DFT results

formula	case	functional	remark	integrated IR absorption intensity per cell, polarised along the surface normal [km/mol]
a-SiO₂ terminated by OH at an areal density of 4.1 nm⁻²	band of the Si-O stretch of OH bonded to Si (mixed with the motion of the slab's own bonds; the higher in wavenumber of 2 such; one mode per cell) at the reacting site before the step O-H* + SiMe3Cl → O-SiMe2Cl* + CH4, 1.5 nm² cell	r²SCAN+rVV10	not checked against measurements; one small patch, and a learned potential made the glass	59